Computed values

Q: What does HSE06 on r²SCAN geometries give for an O atom (bonded to 1 In and 3 Zn; 3.01 Å from the defect) at an O vacancy holding two H (charge +2; as one H on metal and a hydroxyl; the missing O was bonded to 2 In and 2 Zn; nearest metals Zn at 1.9 Å, Zn at 1.9 Å, In at 2.6 Å, In at 2.9 Å and Zn at 3.3 Å) in amorphous ternary oxide containing indium and zinc in a mole ratio of 1 to 5 (remark: such values missed their lab check; a learned potential made the glass)?
A: The electric quadrupole coupling constant C_Q of the O-17 nucleus is -3.08 MHz.